Calculated properties

At the HSE06 level, VMoO5 (P4/n) shows an electronic permittivity of 4.28, a refractive index of 2.07, a birefringence of 0.122, a reflectance below the gap of 0.121 and an electronic polarisability of 11.0 Å³ per formula unit.
According to r2SCAN, alpha-trilithium hexafluoroaluminate has an electronic permittivity of 1.93, an ionic permittivity of 5.27, a refractive index of 1.39, a birefringence of 0.009, a reflectance below the gap of 0.027 and an electronic polarisability of 5.30 Å³ per formula unit. In the lab, Li3AlF6 (Pna21) shows a refractive index of 1.3714.
At the HSE06 level, LaAuOTe (Cmme) shows an electronic permittivity of 7.86, a refractive index of 2.80, a birefringence of 0.219, a reflectance below the gap of 0.225 and an electronic polarisability of 15.4 Å³ per formula unit.
At the r2SCAN and r2SCAN+rVV10 level, Ca<sub>2</sub>ZnBi<sub>2</sub> (Cmc2<sub>1</sub>) shows an electronic permittivity of 14.4, an ionic permittivity of 8.90, a refractive index of 3.79, a birefringence of 0.067, a reflectance below the gap of 0.340 and an electronic polarisability of 28.4 Å³ per formula unit.
According to HSE06, Ba<sub>3</sub>InSe<sub>4</sub>Cl (I4/mcm) has an electronic permittivity of 5.12, a refractive index of 2.26, a birefringence of 0.101, a reflectance below the gap of 0.150 and an electronic polarisability of 38.0 Å³ per formula unit.
At the r2SCAN and r2SCAN+rVV10 level, bismuth triselenide (Bi<sub>2</sub>Se<sub>3</sub>) (C2/m) shows an electronic permittivity of 14.5, an ionic permittivity of 30.3, a refractive index of 3.81, a birefringence of 0.764, a reflectance below the gap of 0.341 and an electronic polarisability of 28.1 Å³ per formula unit. When Bi2Se3 (R-3m) is measured, the electronic permittivity is 29 (in the basal plane, 298 K, free-carrier (Drude) part separated, infrared reflectance oscillator fit).
At the HSE06 level, SrIrF6 (Fm-3m) shows an electronic permittivity of 1.98, a refractive index of 1.41, a birefringence of 0.000, a reflectance below the gap of 0.029 and an electronic polarisability of 9.63 Å³ per formula unit.
According to r2SCAN and HSE06, Na<sub>2</sub>Cu<sub>2</sub>Si<sub>4</sub>O<sub>11</sub>·2H<sub>2</sub>O (P-1) (remark: has imaginary modes) has an electronic permittivity of 2.57, a refractive index of 1.60, a birefringence of 0.055, a reflectance below the gap of 0.054, an electronic polarisability of 22.3 Å³ per formula unit and a highest polar longitudinal frequency of 3820 cm-1.